Computed values

Formula  Symmetry  System  Theory  Result
SrCaPI  R3m  -  HSE06  formation enthalpy -1.6 eV per atom
double perovskite Sr2AlNbO6  -  substitutional Pt on the Nb site, 1/4 substitution  r2SCAN  ΔE_sub 10.0 eV
Pt2Sn(100) surface  I4/mmm  9.8-Å-thick slab  r2SCAN  work function Φ 4.9 eV
Ca2IrO4  Cmmm  -  HSE06  electronic density of states near the Fermi level (within about 0.4 eV) 0.279 states/eV per atom